Computed values

Formula; Symmetry; Functional; E_form [eV atom⁻¹]
Chevrel-phase CoMo3S4; No. 2; GGA-PBEsol; -0.65